Calculated properties

formula, symmetry, theory, remark, result
Ti5Si3 on Ga2AsSb(110), -, r2SCAN with HSE06 band edges, this method failed a lab check: a barrier's change between two contacts on one III–V crystal; this method failed a lab check: a barrier's change between two nitrides or other such compounds on Si or Ge, n-type Schottky barrier height 0.0709 eV; p-type Schottky barrier height 0.341 eV
"cubic LiBr (100) deposited on orthorhombic FeAs2 (010), fit 2", -, r2SCAN+rVV10, -, work of separation (WoS) 0.234 J m-2; d_min (film–substrate) 2.75 Å; interface dipole potential -0.471 eV
hexagonal WS2 (0001) deposited on rhombohedral Al2O3 (0001), -, r2SCAN+rVV10, -, work of separation (WoS) 0.463 J m-2; d_min (film–substrate) 2.84 Å; interface dipole potential -0.603 eV
"cubic ZnS (110) deposited on tetragonal CaGeN2 (110), fit 2", -, r2SCAN+rVV10, -, work of separation (WoS) 1.03 J m-2; d_min (film–substrate) 1.95 Å; interface dipole potential 2.09 eV
cubic RbF (100) deposited on tetragonal LaCuOSe (102), -, r2SCAN+rVV10, -, work of separation (WoS) 0.584 J m-2; d_min (film–substrate) 2.50 Å; interface dipole potential -2.86 eV
cubic KCl (100) deposited on trigonal BaMg2As2 (10-11), -, r2SCAN+rVV10, -, work of separation (WoS) 0.481 J m-2; d_min (film–substrate) 2.62 Å; interface dipole potential -1.12 eV
1L-MoSSe (S side down) on a Pb (111) electrode, -, r2SCAN+rVV10, -, unrelaxed separation energy per unit area 0.460 J m-2; interfacial spacing 3.20 Å; WF of the contact 3.88 eV; VL shift on addition of the two-dimensional layer 0.0778 eV
1L-PbI2/1L-MoO3, -, r2SCAN+rVV10 with HSE06 band edges, "unreliable, as it has next to no gap", electron barrier from MoO3 into PbI2 1.89 eV
1L-BiOCl on a TiN (100) electrode, -, r2SCAN+rVV10 with HSE06 band edges, "this method failed a lab check: a barrier's change between two contacts, against spectra", p-type Schottky barrier height 4.12 eV
Fm-3m NaCl(100) on P63/mmc InGaO3(0001), -, r2SCAN+rVV10, -, work of separation (WoS) 0.359 J m-2; d_min (film–substrate) 2.28 Å; interface dipole potential -0.521 eV
cubic Li2Te (110)/cubic TlCl (110) junction, -, r2SCAN+rVV10 with HSE06 band edges, -, hole barrier from Li2Te into TlCl 1.62 eV; electron barrier from TlCl into Li2Te 2.28 eV
Im-3m Nb(100) on R-3c InF3(11-20), -, r2SCAN+rVV10 with HSE06 band edges, this method failed a lab check: a barrier's change between two metals on one substrate, n-type Schottky barrier height 0.163 eV; p-type Schottky barrier height 6.27 eV
tetragonal In (101) deposited on hexagonal LiNbO2 (0001), -, r2SCAN+rVV10, this method failed a lab check: work of separation, work of separation (WoS) 0.685 J m-2
cubic Li3Sb (100) deposited on tetragonal Ca4Sb2O (001), -, r2SCAN+rVV10, -, work of separation (WoS) 0.983 J m-2; d_min (film–substrate) 2.93 Å; interface dipole potential 0.384 eV
"cubic CdSe (110) deposited on hexagonal MoSe2 (0001), fit 2", -, r2SCAN+rVV10, -, work of separation (WoS) 0.232 J m-2; d_min (film–substrate) 3.34 Å; interface dipole potential 0.0748 eV
interface between In and In2AsP (110), -, DFT-r2SCAN, -, interface energy 0.403 J m-2
Gd on BAs(001), -, r2SCAN with HSE06 band edges, this method failed a lab check: a barrier's change between two contacts on one III–V crystal; this method failed a lab check: a barrier's change between two nitrides or other such compounds on Si or Ge; 4f levels left out, n-type Schottky barrier height 1.18 eV; p-type Schottky barrier height 0.583 eV
cubic CaF2 (111)/orthorhombic BaPdS2 (010) junction, -, r2SCAN+rVV10 with HSE06 band edges, -, hole barrier from CaF2 into BaPdS2 -5.23 eV; electron barrier from BaPdS2 into CaF2 3.06 eV
film of Hf (0001) on Hf-ended SrHfO3 (101) (orthorhombic perovskite type), -, r2SCAN+rVV10, this method failed a lab check: a work of adhesion's change between two substrates, interfacial cleavage energy 2.03 J m-2; W_ad (capped at 2γ_metal) 2.03 J m-2; Young–Dupré contact angle 93.5 deg
Na5Mg6Zn4Al5S20, Cm, DFT-r2SCAN, -, density 2.69 g/cm3; decomposition energy (negative if stable) 106 meV/atom; crystal binding energy relative to isolated atoms 3.77 eV atom⁻¹
Hf5Ti2CuAl, Cmmm, DFT-r2SCAN, -, formation energy from the elements -0.12 eV atom⁻¹
rhombohedral Ga2O3 (01-12)/orthorhombic SnWO4 (010) junction, -, r2SCAN+rVV10 with HSE06 band edges, -, hole barrier from Ga2O3 into SnWO4 -2.13 eV; electron barrier from SnWO4 into Ga2O3 0.722 eV
cubic ZrN (100) deposited on hexagonal Ti (10-10), -, r2SCAN+rVV10, -, work of separation (WoS) 3.30 J m-2; d_min (film–substrate) 2.15 Å; work function difference (ZrN minus Ti) -1.88 eV
Sc3Ir/a-Al2O3 interface, -, DFT-r2SCAN, a learned potential made the glass, work function of the metal surface exposed by separating the interface 3.01 eV; unrelaxed interfacial separation energy per unit area 3.42 J m-2
tetragonal MgF2 (101) deposited on tetragonal InPS4 (100), -, r2SCAN+rVV10, -, work of separation (WoS) 0.183 J m-2; d_min (film–substrate) 2.74 Å; interface dipole potential 0.322 eV
"Fm-3m NbC(100) on C2/m Ni3Sn4(001), fit 2", -, r2SCAN+rVV10, -, work of separation (WoS) 1.71 J m-2; d_min (film–substrate) 1.94 Å; work function difference (NbC minus Ni3Sn4) -0.693 eV
hexagonal WSe2 (0001) deposited on tetragonal TeO2 (101), -, r2SCAN+rVV10, -, work of separation (WoS) 0.269 J m-2; d_min (film–substrate) 3.27 Å; interface dipole potential -0.0563 eV
cubic CuAu3 (100) deposited on cubic ZrN (100), -, r2SCAN+rVV10, -, work of separation (WoS) 2.20 J m-2; d_min (film–substrate) 2.80 Å; work function difference (CuAu3 minus ZrN) 2.89 eV
a-Si2Y2O7 on GaN, -, DFT-r2SCAN, a learned potential made the glass, dielectric film density 3.71 g/cm3; ε_∞ of the gate dielectric 2.92
MgNb2O4, Pnnm, DFT-PBEsol, -, bulk modulus B_0 174 GPa
hexagonal Co (0001) deposited on trigonal MgI2 (0001), -, r2SCAN+rVV10, this method failed a lab check: work of separation, work of separation (WoS) 0.378 J m-2
cubic MgO (100) deposited on cubic BaSe (100), -, r2SCAN+rVV10, -, work of separation (WoS) 0.428 J m-2; d_min (film–substrate) 2.90 Å; interface dipole potential -0.0825 eV